First-principles data

1. Tl2Fe3S4 (Ibam), (123) surface, ending in 2 Fe over Fe, from the bulk band edges: r2SCAN meta-GGA valence band maximum below the vacuum level 4.32 eV
2. (001)-oriented α-sodium azanide surface (Fddd), terminated by Na over 2 H, from the bulk band edges: HSE06 hybrid DFT valence band maximum below the vacuum level 5.76 eV
3. orthorhombic N3 Rb2 (Fdd2): r2SCAN+rVV10 bulk interlayer spacing 8.11 Å, minimum interlayer atom–atom distance 5.13 Å
4. Ag2GeTeS2 (Imm2), N on Te's site: r2SCAN+rVV10 with HSE06 band edges (0/-1) level relative to the valence band maximum 0.04 eV, (0/-1) level's depth below the conduction band minimum 0.95 eV
5. (11-1)-oriented monoclinic Mo1 Nb1 O6 Sr2 surface (C2/m), terminated by Sr₂O₂ over O, from the bulk band edges: HSE06 hybrid DFT electron affinity χ 0.76 eV
6. orthorhombic Be1 Hg1 Se2 (Pna2₁), mercury antisite on the selenium site (Hg_Se): HSE06 hybrid DFT (remark: further charges may be stable) (+2/0) level relative to the valence band maximum 1.50 eV, (+2/0) level's depth below the conduction band minimum 0.42 eV
7. monoclinic lanthanum monosilicate (C2/c), oxygen-site fluorine (F_O), 4e site (0, 0.25, 0.25): r2SCAN with HSE06 band edges (+1/0) level relative to the valence band maximum 4.97 eV, (+1/0) level's depth below the conduction band minimum 0.59 eV
8. monoclinic yttrium oxide fluoride (P2₁/c), yttrium-site zirconium (Zr_Y): r2SCAN with HSE06 band edges (-2/-3) level relative to the valence band maximum 6.52 eV, (-2/-3) level's depth below the conduction band minimum 0.14 eV
9. wurtzite zinc monoxide, self-trapped electron polaron: r2SCAN meta-GGA (remark: no self-trapped carrier was found) stabilisation energy of the self-trapped state 0.00 eV
10. (101)-oriented orthorhombic Ag2 Sr1 surface (Imma), terminated by 2 Ag over Sr: r2SCAN meta-GGA mean tensile surface stress (τ_11 + τ_22)/2 0.4 N/m
11. Ag3Cu3P2S8 (P1), (010) surface, ending in S over Cu2S, from the bulk band edges: r2SCAN meta-GGA valence band maximum below the vacuum level 5.45 eV
12. c-elemental silicon, substitutional tin dopant paired with a silicon vacancy (Sn_Si–V_Si): HSE06 hybrid DFT E_bind (isolated defects minus complex) for Fermi energy at the valence band edge 1.22 eV, E_bind (isolated defects minus complex) for Fermi energy at mid-gap 1.24 eV, E_bind (isolated defects minus complex) for neutral pair from neutral constituents 1.24 eV
13. monoclinic Ba2 Ge1 Se2 Te2 (P2₁/m), barium-site vacancy (V_Ba), 2e site (0.23, 0.25, 0.56): r2SCAN+rVV10 with HSE06 band edges (-1/-2) level relative to the valence band maximum 0.60 eV, (-1/-2) level's depth below the conduction band minimum 0.95 eV
14. InGaZnO4 (P2/m), N on O's site next to Sn on Ga's site, an ordered alloy: HSE06 hybrid DFT (+1/0) level relative to the valence band maximum 1.30 eV, (+1/0) level's depth below the conduction band minimum 1.68 eV
15. SnTaO3 (C2), S on O's site, site 4c at 0.15 0.63 0.34: r2SCAN with HSE06 band edges (+2/+1) level relative to the valence band maximum 0.06 eV, (+2/+1) level's depth below the conduction band minimum 0.00 eV, (+1/0) level relative to the valence band maximum 0.06 eV, (+1/0) level's depth below the conduction band minimum 0.00 eV
16. (01-12)-oriented rhombohedral Ba3 Ca1 O6 Ru1 surface (R-3c), terminated by a half layer of BaCa over O: r2SCAN meta-GGA surface energy per unit area 1.16 J/m^2